PBr5 in Pbcm
functional: r²SCAN+SOC
valence spin splitting: 0.00 meV
valence spin splitting coefficient α: 0.00 eV Å
conduction spin splitting: 0.00 meV
conduction spin splitting coefficient α: 0.00 eV Å

La4Au3Sn in Pmm2
functional: r2SCAN meta-GGA
resistivity times mean free path along worst axis: 50.1 ×10⁻¹⁶ Ω m²
spin polarisation of current: -6 %